Simulation summary

According to r²SCAN with semicore states, an O atom (bonded to 2 In and 1 Ga at 1.80 to 2.21 Å) in amorphous In-Ga-Zn-O (In:Ga:Zn = 2:3:1) (pristine structure from quench run 6) (remark: such values missed their lab check; a learned potential made the glass) has a ¹⁷O quadrupolar coupling constant C_Q of 5.11 MHz.
According to r2SCAN meta-GGA, an O atom (bonded to 4 Zn; 3.85 Å from the defect) at interstitial H (charge -1; as a hydroxyl; nearest metals Zn at 2.5 Å, Ga at 2.5 Å, Zn at 2.6 Å, Zn at 2.7 Å and Zn at 3.0 Å) in a-GaZnO (Ga:Zn = 1:2) (remark: such values missed their lab check; a learned potential made the glass; metals trap two of the electrons, and in HSE06 such forms are almost never as stable as charge +1; includes a lasting rearrangement of the glass) has a ¹⁷O quadrupolar coupling constant C_Q of -1.63 MHz and a η (EFG) of 0.66.
According to r2SCAN meta-GGA, an O atom (bonded to 2 In and 2 Zn; 3.04 Å from the defect) at an O vacancy with one H 2.9 Å away (charge -1; as H on metal; the missing O was bonded to 1 In and 3 Zn; the metals nearest to the vacant site are Zn at 1.5 Å, Zn at 1.6 Å, Zn at 1.9 Å, In at 2.7 Å and In at 2.9 Å) in a-InZnO (In:Zn = 1:2) (remark: such values missed their lab check; a learned potential made the glass; metals trap two of the electrons, and in HSE06 such forms are almost never as stable as charge +1) has a ¹⁷O quadrupolar coupling constant C_Q of -3.89 MHz and a η (EFG) of 0.22.
At the r²SCAN with semicore states level, an O atom (bonded to 1 In, 1 Ga and 2 Zn at 1.86 to 2.43 Å) in amorphous In-Ga-Zn-O (In:Ga:Zn = 2:1:2) (pristine structure from quench run 7) (remark: such values missed their lab check; a learned potential made the glass; the sign means little, as η is near 1) shows a ¹⁷O quadrupolar coupling constant C_Q of -3.15 MHz.
At the HSE06 on r²SCAN geometries level, an O atom (bonded to 2 In and 2 Zn; to 1 In and 3 Zn without the defect; 2.84 Å from the defect) at interstitial H (charge -1; as a hydroxyl; nearest metals Zn at 2.5 Å, Zn at 2.6 Å, Zn at 2.7 Å, Zn at 2.7 Å and Zn at 2.8 Å) in a-InZnO (In:Zn = 1:3) (remark: such values missed their lab check; a learned potential made the glass; it may ionize in a larger cell; metals trap two of the electrons, and in HSE06 such forms are almost never as stable as charge +1; includes a lasting rearrangement of the glass) shows a ¹⁷O quadrupolar coupling constant C_Q of -0.71 MHz.
According to HSE06 on r²SCAN geometries, an O atom (bonded to 1 In, 1 Ga and 1 Zn; 2.73 Å from the defect) at an O vacancy (charge +2; the missing O was bonded to 1 In, 2 Ga and 1 Zn; nearest metals In at 2.3 Å, Ga at 2.3 Å, Ga at 2.4 Å, Zn at 2.9 Å and Ga at 3.0 Å) in amorphous In-Ga-Zn-O (In:Ga:Zn = 3:2:1) (remark: such values missed their lab check; a learned potential made the glass) has a ¹⁷O quadrupolar coupling constant C_Q of 5.93 MHz.
At the LAK on r²SCAN geometries level, an O atom (bonded to 2 In and 1 Ga; 2.26 Å from the defect) at an O vacancy (charge +2; the missing O was bonded to 1 In, 1 Ga and 2 Zn; nearest metals Zn at 2.1 Å, Zn at 2.3 Å, In at 2.4 Å, Ga at 2.4 Å and Zn at 3.3 Å) in amorphous In-Ga-Zn-O (In:Ga:Zn = 2:1:3) (remark: such values missed their lab check; a learned potential made the glass) shows a ¹⁷O quadrupolar coupling constant C_Q of 3.55 MHz.
According to LAK on r²SCAN geometries, an O atom (bonded to 3 In; 3.35 Å from the defect) at interstitial H (charge -1; as H on metal; nearest metals In at 1.9 Å, In at 2.0 Å, Zn at 2.7 Å, Ga at 2.9 Å and In at 3.4 Å) in amorphous In-Ga-Zn oxide (In:Ga:Zn = 3:1:1) (remark: such values missed their lab check; a learned potential made the glass; usually not the lowest form at this charge) has a ¹⁷O quadrupolar coupling constant C_Q of 3.64 MHz.
According to HSE06 on r²SCAN geometries, an O atom (bonded to 4 Zn; 2.85 Å from the defect) at interstitial H (charge -1; as a hydroxyl; nearest metals Zn at 2.4 Å, Zn at 2.6 Å, Zn at 2.7 Å, Zn at 2.7 Å and Zn at 2.7 Å) in a-GaZnO (Ga:Zn = 1:5) (remark: such values missed their lab check; a learned potential made the glass; metals trap two of the electrons, and in HSE06 such forms are almost never as stable as charge +1; includes a lasting rearrangement of the glass) has a ¹⁷O quadrupolar coupling constant C_Q of -1.85 MHz.
At the LAK on r²SCAN geometries level, an O atom (bonded to 3 Ga at 1.86 to 1.89 Å) in amorphous Ga-Zn oxide (Ga:Zn = 5:1) (defect-free, quenched sample 8) (remark: such values missed their lab check; a learned potential made the glass) shows a ¹⁷O quadrupolar coupling constant C_Q of 5.22 MHz.
According to HSE06 on r²SCAN geometries, an O atom (bonded to 2 In and 2 Zn; 3.27 Å from the defect) at an O vacancy holding one H (charge +1; as H on metal; the missing O was bonded to 1 In, 1 Ga and 1 Zn; nearest metals Zn at 1.8 Å, In at 2.0 Å, Ga at 2.5 Å, Ga at 3.3 Å and In at 3.7 Å) in amorphous InGaZnO<sub>4</sub> generated with a cooling rate of 3 K/ps (remark: such values missed their lab check; a learned potential made the glass) has a ¹⁷O quadrupolar coupling constant C_Q of 4.10 MHz.
At the r2SCAN meta-GGA level, an O atom (bonded to 3 Ga; 2.58 Å from the defect) at an O vacancy holding one H (charge +1; as H on metal; the missing O was bonded to 4 Ga; nearest metals Ga at 1.9 Å, Ga at 2.1 Å, Ga at 2.5 Å, Ga at 2.7 Å and Ga at 3.0 Å) in a-InGaO (In:Ga = 1:5) (remark: such values missed their lab check; a learned potential made the glass; the structure isn't a minimum in HSE06; includes a lasting rearrangement of the glass) shows a ¹⁷O quadrupolar coupling constant C_Q of 6.09 MHz and a η (EFG) of 0.20.
At the LAK on r²SCAN geometries level, an O atom (bonded to 3 In and 1 Zn; 3.52 Å from the defect) at two interstitial H from a split H2 (charge 0; as one H on metal and a hydroxyl; the metals nearest to either H are Zn at 1.7 Å, Zn at 2.0 Å, In at 2.5 Å, In at 2.6 Å and In at 2.6 Å) in amorphous In-Ga-Zn-O (In:Ga:Zn = 5:1:3) (remark: such values missed their lab check; a learned potential made the glass; the sign means little, as η is near 1) shows a ¹⁷O quadrupolar coupling constant C_Q of 1.43 MHz.
According to r2SCAN meta-GGA, an O atom (bonded to 3 In; 3.54 Å from the defect) at an O vacancy with one H 2.0 Å away (charge -1; as H on metal; the missing O was bonded to 3 In and 1 Zn; the metals nearest to the vacant site are Zn at 1.5 Å, In at 2.0 Å, In at 2.3 Å, In at 2.8 Å and In at 3.0 Å) in a-InZnO (In:Zn = 1:1) (remark: such values missed their lab check; a learned potential made the glass; it may ionize in a larger cell; metals trap two of the electrons, and in HSE06 such forms are almost never as stable as charge +1) has a ¹⁷O quadrupolar coupling constant C_Q of 4.55 MHz and a η (EFG) of 0.32.
According to HSE06 on r²SCAN geometries, an O atom (bonded to 3 In and 1 Ga; 3.66 Å from the defect) at an O vacancy holding one H (charge -1; as H on metal; the missing O was bonded to 3 In and 1 Ga; nearest metals In at 1.6 Å, Ga at 1.7 Å, In at 2.4 Å, In at 2.4 Å and Ga at 3.6 Å) in a-InGaO (In:Ga = 1:1) (remark: such values missed their lab check; a learned potential made the glass; metals trap two of the electrons, and in HSE06 such forms are almost never as stable as charge +1) has a ¹⁷O quadrupolar coupling constant C_Q of 2.57 MHz.
At the r2SCAN meta-GGA level, an O atom (bonded to 2 Ga and 1 Zn; 2.05 Å from the defect) at an O vacancy (charge +2; the missing O was bonded to 2 Ga and 1 Zn; nearest metals Ga at 1.8 Å, Zn at 2.3 Å, Ga at 2.4 Å, Ga at 3.1 Å and Ga at 3.1 Å) in a-GaZnO (Ga:Zn = 2:1) (remark: such values missed their lab check; a learned potential made the glass) shows a ¹⁷O quadrupolar coupling constant C_Q of 5.48 MHz and a η (EFG) of 0.42.
According to LAK on r²SCAN geometries, an O atom (bonded to 2 In and 1 Ga; to 2 In and 2 Ga without the defect; 3.68 Å from the defect) at interstitial H (charge -1; as a hydroxyl; nearest metals Ga at 2.5 Å, Ga at 2.6 Å, In at 2.8 Å, In at 3.0 Å and In at 3.1 Å) in a-InGaO (In:Ga = 1:2) (remark: such values missed their lab check; a learned potential made the glass; metals trap two of the electrons, and in HSE06 such forms are almost never as stable as charge +1; includes a lasting rearrangement of the glass) has a ¹⁷O quadrupolar coupling constant C_Q of 4.55 MHz.
At the LAK on r²SCAN geometries level, an O atom (bonded to 2 Ga and 2 Zn at 1.86 to 2.28 Å) in a-GaZnO (Ga:Zn = 1:1) (pristine structure from quench run 5) (remark: such values missed their lab check; a learned potential made the glass; the sign means little, as η is near 1) shows a ¹⁷O quadrupolar coupling constant C_Q of 3.43 MHz.
According to r²SCAN with semicore states, an O atom (bonded to 3 In at 2.12 to 2.16 Å) in In<sub>2</sub>O<sub>3</sub> with an amorphous structure (pristine structure from quench run 6) (remark: such values missed their lab check; a learned potential made the glass) has a ¹⁷O quadrupolar coupling constant C_Q of 4.10 MHz.
At the LAK on r²SCAN geometries level, an O atom (bonded to 1 In and 3 Zn; to 1 In and 4 Zn without the defect; 2.14 Å from the defect) at an O vacancy (charge +2; the missing O was bonded to 4 Zn; nearest metals Zn at 1.9 Å, Zn at 2.0 Å, Zn at 2.1 Å, Zn at 2.9 Å and Zn at 3.3 Å) in amorphous In-Zn oxide (In:Zn = 1:5) (remark: such values missed their lab check; a learned potential made the glass; the sign means little, as η is near 1) shows a ¹⁷O quadrupolar coupling constant C_Q of 2.97 MHz.
According to HSE06 on r²SCAN geometries, an O atom (bonded to 3 In; 1.71 Å from the defect) at interstitial H (charge -1; as a hydroxyl; nearest metals Ga at 2.5 Å, In at 2.7 Å, In at 2.9 Å, In at 2.9 Å and In at 2.9 Å) in amorphous In-Ga-Zn-O (In:Ga:Zn = 10:1:1) (remark: such values missed their lab check; a learned potential made the glass; metals trap two of the electrons, and in HSE06 such forms are almost never as stable as charge +1) has a ¹⁷O quadrupolar coupling constant C_Q of -4.18 MHz.
At the LAK on r²SCAN geometries level, an O atom (bonded to 4 Zn; 3.81 Å from the defect) at interstitial H (charge -1; as H on metal; nearest metals Zn at 1.6 Å, Zn at 1.8 Å, Zn at 2.7 Å, Zn at 3.0 Å and Ga at 3.1 Å) in amorphous In-Ga-Zn-O (In:Ga:Zn = 1:1:4) (remark: such values missed their lab check; a learned potential made the glass; usually not the lowest form at this charge) shows a ¹⁷O quadrupolar coupling constant C_Q of 1.87 MHz.
According to HSE06 on r²SCAN geometries, an O atom (bonded to 3 Ga; 3.74 Å from the defect) at interstitial H (charge +1; as a hydroxyl; nearest metals Ga at 2.4 Å, Ga at 2.5 Å, Ga at 2.7 Å, Ga at 3.0 Å and Ga at 3.5 Å) in Ga<sub>2</sub>O<sub>3</sub> with an amorphous structure (remark: such values missed their lab check; a learned potential made the glass; includes a lasting rearrangement of the glass) has a ¹⁷O quadrupolar coupling constant C_Q of 2.84 MHz.
At the LAK on r²SCAN geometries level, an O atom (bonded to 1 In and 3 Zn; 3.14 Å from the defect) at an O vacancy holding one H (charge -1; as H on metal; the missing O was bonded to 1 In and 2 Zn; nearest metals Zn at 1.8 Å, In at 1.9 Å, Zn at 1.9 Å, In at 3.1 Å and Ga at 3.5 Å) in amorphous In-Ga-Zn-O (In:Ga:Zn = 3:1:2) (remark: such values missed their lab check; a learned potential made the glass; it may ionize in a larger cell; metals trap two of the electrons, and in HSE06 such forms are almost never as stable as charge +1; the sign means little, as η is near 1) shows a ¹⁷O quadrupolar coupling constant C_Q of -2.59 MHz.